{"formula": "AlSb", "sg": "F-43m", "case": "W on Al's site, with the pure elements as reservoirs", "xc": "rev-vdW-DF2 with HSE06 band edges", "remark": "not checked against measurements", "formation energy with Fermi level in mid gap [eV]": 4.46, "most stable charge with Fermi level in mid gap [e]": 1}
{"formula": "amorphous InGaZnO4 (cooled at 270 K/ps)", "case": "O atom (neighbours Ga at 1.84 Å (which has 4 O), Ga at 2.10 Å (4 O), In at 2.10 Å (5 O); 2.43 Å from the defect) at an O vacancy (charge +1; the missing O was bonded to 2 In and 1 Ga; nearest metals Ga at 2.0 Å, In at 2.3 Å, In at 2.6 Å, Zn at 2.8 Å and In at 3.1 Å)", "xc": "HSE06 on r2SCAN geometries", "remark": "not checked against measurements; a learned potential made the glass; this form is never the stable one in HSE06", "isotropic ¹⁷O hyperfine coupling [MHz]": -78.0, "principal ¹⁷O hyperfine value (smallest in size) [MHz]": -70.7, "principal ¹⁷O hyperfine value (middle in size) [MHz]": -71.1, "principal ¹⁷O hyperfine value (largest in size) [MHz]": -92.1}
{"formula": "hexagonal gallium monoarsenide", "sg": "P63mc, No. 186", "case": "T2 (I3) stacking fault on (0001), repeated every 53 Å", "xc": "HSE06 on r2SCAN geometries", "calculated band gap without the fault [eV]": 1.354}
{"formula": "amorphous SiO2 with a free OH density of 1.4 nm⁻²", "case": "etch step (*O)2SiF2 + Cl2(g) → (*O)SiClF2 + *OCl (Cl2 breaking the Si-O back bond; once the site has reacted with 1 HF), at the Si that starts bonded to F at 1.58, F at 1.58, O at 1.59 and O at 1.60 Å, whose 1.59 Å bond breaks, 1.45 nm² cell", "xc": "HSE06-D3(BJ)//r2SCAN+rVV10", "remark": "r2SCAN+rVV10 missed its lab check on barriers; a lower path may exist; one patch of a glass that a learned potential made; one site of one small amorphous model; the surface is metastable, as it has a lower form", "activation barrier (from the adsorbed state) [eV]": 3.30, "transition-state energy (relative to the separated reactants) [eV]": 2.89, "reverse barrier [eV]": 1.68, "overall barrier (largest rise from any state to a later one) [eV]": 3.30}